First-principles data

Crystal  Symmetry  Functional  Remark  Effective mass of electrons [m0]
CsKNaP  P3̄m1, No. 164  PBEsol  doubtful: it relaxed to a cell whose proportions differ from the given one's by over 8%  0.15
Ba2As2O7  Imma  r²SCAN+D3(BJ)  -  0.33
K₂BaSrSb₂  P4̄m2, No. 115  SCAN+rVV10  -  0.23
RbMg₄SbBi₂  P4/mmm, No. 123  r²SCAN+D3(BJ)-ATM  -  0.37
RbKCdO₂  I4mm, No. 107  PBEsol  -  0.66
YInS₂  R3m, No. 160  PBEsol  -  0.39
AlGa₃Te₆  P1, No. 1  r2SCAN  -  0.24
Al₂Ge₂O₇  C2/m, No. 12  LDA  -  0.35
InPOTeSe₂  P1, No. 1  HSE06  doubtful  0.35
BaYNO  P4/mmm, No. 123  r2SCAN  -  0.30
GaSbSe₄  P4̄2c, No. 112  optB88-vdW  doubtful  1.09
CsPbO₆I  P312, No. 149  r2SCAN  -  0.54
Ge2SeTe  R3m  r²SCAN+rVV10  doubtful: the gap is so narrow that the bands may be inverted  0.22
BiAlSe₃  R3m, No. 160  r²SCAN+rVV10  -  0.30
magnesium metaniobate (MgNb₂O₆)  C2/m, No. 12  r²SCAN+D3(BJ)  doubtful  1.50
MgTl₂O₂  R3̄m, No. 166  r²SCAN+rVV10  -  0.33